Computed values

reaction Mo(N(CH3)2)4(g) + 8/7 HCHO(g) → Mo(s) + 24/7 HN(CH3)2(g) + 4/7 HCN(g) + 8/7 CO(g) + 4/7 CH3(g) / ωB97M(2) with measured sublimation enthalpies (remark: the same calculation in ωB97M-V missed its lab check) / ΔrH(298 K) -0.17 eV
reaction Ru(C6H6)(chd)(g) + 2 H2(g) → Ru(s) + C6H6(g) + 3 C2H4(g), chd: 1,3-cyclohexadiene / CCSD(T) with measured sublimation enthalpies / ΔrH(298 K) -0.13 eV